Calculations on cobalt hydroxyphosphate (Co2(PO4)(OH)) in Pnnm with r2SCAN+U+rVV10 yield a net spin moment of 0.00 μB/atom.
With HSE06, we obtain for Cd4Ag2Sr9O14 in C2/m a net spin moment of 0.00 μB/atom.
With r2SCAN+U, we obtain for MnMgF5 in P-1 a net spin moment of 0.00 μB/atom.
With r²SCAN, we obtain for Sr2BN2F in Pnma a net spin moment of 0.00 μB/atom.